First-principles data

Task: estimate the r2SCAN+rVV10 result for Tl2CuNbS4 (space group Fddd).
Answer: formation energy -0.75 eV per atom

Q: What does r2SCAN meta-GGA give for HfMoFe4 (space group F-43m, cubic)?
A: The formation energy is -0.02 eV per atom.

Q: What does r2SCAN meta-GGA give for CrRh2Cu (space group Pmmm, orthorhombic)?
A: The formation energy is -0.06 eV per atom.

Q: What does r2SCAN meta-GGA give for Zr5NiRu4 (space group P4/mmm, tetragonal)?
A: The formation energy is -0.63 eV per atom.